First-principles data

crystal & system & functional & remark & result \\
\hline
SiH3 adsorbed on Si-terminated NbSi2(10-12) precovered with 16.3 F per nm² & 1.53 nm² cell & rev-vdW-DF2 & the surface itself rearranges; the layer rearranges into a higher form than its reference, and a lower one may exist; the layer has a lower arrangement that the search missed; may include a further rebuilding of the surface & shortest bond from adsorbate Si to surface Si 2.42 Å; longest Si-H bond length within the adsorbate 1.49 Å \\
SiI2 adsorbed on Si-terminated Mo3Si(110) precovered with 14.8 N per nm² & 1.35 nm² cell & rev-vdW-DF2 & the surface itself rearranges; the layer rearranges into a lower form than its reference; the layer has a lower arrangement that the search missed; may include a further rebuilding of the surface & shortest bond from adsorbate Si to surface Si 2.47 Å; shortest bond from adsorbate Si to surface Mo 2.60 Å; shortest bond from adsorbate I to surface Mo 3.27 Å; longest I-Si bond length within the adsorbate 2.61 Å \\
SiH3 on Si-terminated tetragonal MoSi2(112) with 6.5 preadsorbed I atoms per nm² & 1.24 nm² cell & rev-vdW-DF2 & the surface itself rearranges; the layer has a lower arrangement that the search missed & shortest bond from adsorbate Si to surface Si 2.54 Å; shortest bond from adsorbate Si to surface Mo 2.58 Å; shortest bond from adsorbate H to surface Si 1.71 Å; longest Si-H bond length within the adsorbate 1.64 Å \\
SiH2I on Si-terminated C54 TiSi2(111) with preadsorbed N(CH3)2 (3.7 nm⁻²) & 1.36 nm² cell & rev-vdW-DF2 & - & shortest bond from adsorbate Si to surface Si 2.31 Å; shortest bond from adsorbate Si to surface Ti 2.75 Å; shortest bond from adsorbate H to surface Ti 1.98 Å; longest Si-H bond length within the adsorbate 1.60 Å; Si-I bond length within the adsorbate 2.57 Å \\
SiH3SiH2SiH2 adsorbed on Ru/Si-terminated CsCl-type RuSi(110) precovered with 14.4 Si per nm² & 0.97 nm² cell & rev-vdW-DF2 & the surface itself rearranges & shortest bond from adsorbate Si to surface Si 2.36 Å; Si-H bond length within the adsorbate 1.50 Å; Si-Si bond length within the adsorbate 2.35 Å \\